formula; symmetry; case; method; remark; result
YTi₂N₃; #139; -; AM05; doubtful: it includes the strain energy of another functional's geometry; ΔE_f -1.86 eV per atom
Nb₂Mn₃Au; #194; -; DFT-LDA; -; DOS within ~0.4 eV of E_F 1.029 states/eV per atom
NaTlIn₂Cl₄; #10; -; r2SCAN meta-GGA; doubtful; directionally averaged hole effective mass (harmonic mean) 0.391 m_0
Ni2Cu4Al9; P-3m1; -; PET-OMat-S (machine-learned potential); without LO-TO splitting; highest-frequency Γ mode without LO–TO splitting 363 1/cm
MgZn2Cl6; C2/m; -; DFT-LDA; doubtful; directionally averaged hole effective mass (harmonic mean) 1.473 m_0
Ba₆Ni₅O₁₅; #155; at 9 GPa; HSE06 hybrid DFT; -; max. atomic spin moment m_s 1.686 μB
CrMoSi2C4; P3m1; -; DFT (PBEsol); -; net spin moment 0.14 μB per atom
VAg₈; #139; no spin; DFT (PBEsol); -; atomic volume 16.3 Å^3/atom
SrPdCu₄; #187; -; DFT (PBEsol); -; ΔE_f -0.18 eV per atom
Au₂SnSb; #166; -; r2SCAN meta-GGA; -; atomic volume 23.1 Å^3/atom
AlSe₂; #205; -; HSE06+D3(BJ); doubtful: it includes the strain energy of another functional's geometry; ΔE_f -0.59 eV per atom
Y₃FeMg₅; #189; -; DFT (PBEsol); not the ground state; bulk modulus K 46 GPa
Sr₂PtCoSi₂; #115; +1.6% biaxial strain in the (001) plane, other dimensions held; OFR2; -; "DOS within ~0.2 eV of E_F 0.620 states/eV per atom; ⟨σ_∥⟩ (tension positive) 1.799 GPa"
Ag₅Pt₂; #139; -; MACE-MPA-0 (machine-learned potential); without LO-TO splitting; highest-frequency Γ mode without LO–TO splitting 149 1/cm
ZrPdAuTl; #216; -; r2SCAN meta-GGA; -; "DOS within ~0.2 eV of E_F 0.401 states/eV per atom; mean magnitude of the group velocity on the Fermi surface 6.551 10⁵ m/s"
TiV2CrN4; Cmmm; -; optB88-vdW; doubtful; net spin moment 0.03 μB per atom
CaLaAuSSe₂; #63; at 8 GPa; r2SCAN meta-GGA; -; directionally averaged hole effective mass (harmonic mean) 0.780 m_0
Hg₂Ge₂PAs₃; #5; -0.5% biaxial strain in the (001) plane; SG4; -; "E_strained − E_unstrained 0.511 meV/atom; ⟨σ_∥⟩ (tension positive) -0.608 GPa"
Pb₃MgS₄; #25; -; PET-OMat-S (machine-learned potential); -; atomic volume 25.8 Å^3/atom
FePbGe; #132; -; MACE-MPA-0 (machine-learned potential); -; ΔE_f 0.30 eV per atom
Pt₅Ag₃; #38; -0.5% biaxial strain in the (001) plane; r2SCAN meta-GGA; -; "DOS within ~0.2 eV of E_F 0.750 states/eV per atom; E_strained − E_unstrained 0.723 meV/atom; ⟨σ_∥⟩ (tension positive) -1.465 GPa"
RuCu₃Co₅; #119; -; r2SCAN meta-GGA; -; "DOS within ~0.2 eV of E_F 0.676 states/eV per atom; spin polarization near E_F -56.28 %; max. atomic spin moment m_s 2.000 μB"
Rh₅Co; #10; spins 120° spiral; DFT-LDA; -; "max. atomic spin moment m_s 1.540 μB; ΔE with respect to the parallel-spin start 6.296 meV per Co atom"
C₂₀H₈N₂S₄; #4; at 6 GPa; rev-vdW-DF2; -; directionally averaged hole effective mass (harmonic mean) 1.254 m_0